Calculated properties

Crystal, Case, Functional, Length of the breaking Rh-O bond in the transition state [Å], Modulus of the imaginary harmonic frequency of the transition structure on a rigid slab [cm-1], q_Bader(ads) at the TS [e], E_ZPE(TS) − E_ZPE(IS) [eV]
the reaction Rh(hfac)(CO)* → Rh(CO)* + hfac* on Rh(211), hfac: hexafluoroacetylacetonate, rev-vdW-DF2, 2.25, 34, -1.13, -0.04